Calculated properties

crystal, symmetry, case, functional, result
In5AlP4Sb2, "P3m1, no. 156", +1.5% uniaxial strain parallel to [1-100], GAM, wavenumber of the lowest-lying optical phonon at the Brillouin zone centre (negative if imaginary) 26.23 cm⁻¹
ZnO, -, +0.5% uniaxial strain parallel to [1-100], rigid-ion Morse (force field), wavenumber of the lowest-lying optical phonon at the Brillouin zone centre (negative if imaginary) 111.2 cm⁻¹
Sc2N, "I41/amd, no. 141", -, PET-OMat-S (machine-learned potential), wavenumber of the lowest-lying optical phonon at the Brillouin zone centre (negative if imaginary) 186.5 cm⁻¹
HSbS2, "C2/m, no. 12", "(010) biaxial strain, ε = +2.4%", HSE06+D3(BJ), wavenumber of the lowest-lying optical phonon at the Brillouin zone centre (negative if imaginary) -43.61 cm⁻¹
TiPd4, "I4/m, no. 87", in the unit cell of CrPd4, DFT-HSE06, wavenumber of the lowest-lying optical phonon at the Brillouin zone centre (negative if imaginary) 105.7 cm⁻¹
β-Cr2N, P-31m, -, DFT-PBEsol, wavenumber of the lowest-lying optical phonon at the Brillouin zone centre (negative if imaginary) 174.0 cm⁻¹
ZnHg3SeTe3, R3m, -, PET-MAD-S 1.6 (machine-learned potential), "wavenumber of the lowest-lying optical phonon at the Brillouin zone centre (negative if imaginary) 24.48 cm⁻¹; average lattice thermal conductivity at 300 K 0.848 W/(m·K); phonon thermal conductivity κ_ph in the plane normal to c at 300 K 0.853 W/(m·K); c-axis phonon thermal conductivity κ_ph at T = 300 K 0.838 W/(m·K); κ_l,avg (300 K, no isotope scattering) 0.849 W/(m·K)"
Ga4AlAs5, "I-4, no. 82", -, GFN1-xTB (tight binding), wavenumber of the lowest-lying optical phonon at the Brillouin zone centre (negative if imaginary) 72.74 cm⁻¹